DFT results

HSE06 hybrid DFT run on orthorhombic UMnO₄ (No. 74) (remark: doubtful) finished: computed widest gap near the Fermi level = 1.079 eV
HSE06 hybrid DFT run on (110)-oriented cubic ZrCu₂In surface (No. 225), 4.5 Å thick film finished: density of states within about 0.2 eV of the Fermi level = 0.557 states/eV per atom
SG4 run on (112̄0)-oriented rhombohedral Sc₄PtCu₂Al surface (No. 166), 11.5 Å thick film finished: density of states within about 0.2 eV of the Fermi level = 0.829 states/eV per atom
SevenNet-l3i5 (machine-learned potential) run on orthorhombic InGa₂Al₅N₈ (No. 25), neutral missing aluminum atom (v_Al) (site 3 of 4), 32-atom supercell, referenced to the pure elements finished: formation energy = 5.7 eV
HSE03 run on trigonal CaYNi₂As₂ (No. 164), sodium-for-calcium substitution (Na_Ca), 1-in-4 replacement finished: density of states within about 0.4 eV of the Fermi level = 0.328 states/eV per atom
DFT (PBEsol) run on orthorhombic Y₂Ga₆As₃N₅ (No. 38) (remark: doubtful: the cell and its end members may not have kept one structure) finished: energy of mixing from YGa3N4 and YGa3As4 in the Pmm2 structure = 89.51 meV/atom
DFT-LDA run on SbSe2 (P-3m1), sheet, 5 layers finished: work function = 5.5 eV
r2SCAN+rVV10 run on NiCu3O6 (Cmmm), H substituting for O (4-fold site), 1 in 18 (remark: doubtful: differences from other cells or methods may come from unequal k-meshes, smearings or other settings) finished: density of states within about 0.4 eV of the Fermi level = 0.342 states/eV per atom, net spin moment of the cell = 10.01 μB, largest spin moment on one atom = 0.968 μB
HSE06 hybrid DFT run on (100)-oriented orthorhombic IrAlO₄ surface (No. 65), 6.2 Å thick film (remark: doubtful: it includes the strain energy of another functional's geometry) finished: surface energy = 2.2 J/m²
WC run on orthorhombic SrMg₂Au (No. 63) finished: density of states within about 0.4 eV of the Fermi level = 0.537 states/eV per atom
HSE06 hybrid DFT run on WMo2Ge4Si2 (Fmm2), C substituting for Ge (next to 4 Ge, 2 Mo, 1 Si and 3 W), 8.33% C finished: density of states within about 0.4 eV of the Fermi level = 0.138 states/eV per atom
HSE06+D3 run on rhombohedral PtSSe (No. 166), nanosheet, 2L finished: computed band gap = 1.9 eV
HISS run on (100)-oriented triclinic Pb₂Sn₂S₃Te surface (No. 2), 6.9 Å thick film (remark: doubtful: the cells may differ in a second way, such as a distortion that only some of them made, so their differences needn't come from the stated change) finished: ionization potential = 5.1 eV
DFT (PBEsol) run on cubic Li₂NiIn (No. 216), silver-for-lithium substitution (Ag_Li) (next to 4 Li and 4 Ni), 1-in-16 replacement finished: density of states within about 0.4 eV of the Fermi level = 0.452 states/eV per atom
r2SCAN+rVV10 run on orthorhombic HfMnInS₃ (No. 63) (remark: not the ground state) finished: density of states within about 0.4 eV of the Fermi level = 0.288 states/eV per atom, spin polarisation near the Fermi level = -86.43 %, largest spin moment on one atom = 3.934 μB
vdW-DF run on TiSi2 (P3212) finished: density of states within about 0.4 eV of the Fermi level = 0.424 states/eV per atom
BEEF-vdW run on orthorhombic Nb₅Si₂P (No. 69), neutral phosphorus-on-silicon antisite (P_Si), 32-atom supercell, referenced to the pure elements (remark: doubtful: it includes the strain energy of another functional's geometry) finished: formation energy = -0.4 eV
DFT (PBEsol) run on rhombohedral Ba₂BiNbO₆ (No. 146), neutral niobium self-interstitial (Nbᵢ), 30-atom supercell, referenced to the pure elements finished: formation energy = 0.2 eV
HSE06 hybrid DFT run on monoclinic Zr₃PdNi₃As₄ (No. 6), neutral palladium-on-nickel antisite (Pd_Ni) (11-fold site), 33-atom supercell, referenced to the pure elements (remark: doubtful: it includes the strain energy of another functional's geometry) finished: formation energy = -0.3 eV
DFT (PBEsol) run on YZrCu4Si4 (P4/mmm), Fe substituting for Cu, 6.25% Fe finished: lattice constant a = 3.838 Å, lattice constant c = 9.911 Å, mean distance from the doped site to its 4 nearest neighbours = 2.255 Å, change in volume per atom = -0.145 %
HSE06 hybrid DFT run on cubic Ra₂LaOsO₆ (No. 225) (remark: not the ground state) finished: largest spin moment on one atom = 1.703 μB
HSE06 hybrid DFT run on (100)-oriented tetragonal AlNbO₄ surface (No. 109), 9.7 Å thick film finished: mean distance to the nearest neighbour = 1.863 Å, distance between the film's outermost nuclei = 8.951 Å, shortest distance between two atoms = 1.800 Å
r2SCAN+rVV10 run on (101̄0)-oriented hexagonal VCu₂ surface (No. 191), 10.7 Å thick film (remark: doubtful: it includes the strain energy of another functional's geometry) finished: surface energy = 2.9 J/m²
HSE06 hybrid DFT run on LaTi2Zn9 (C2/m), neutral Ti vacancy, 36-atom cell, from the pure elements (remark: doubtful: it includes the strain energy of another functional's geometry) finished: formation energy = 2.4 eV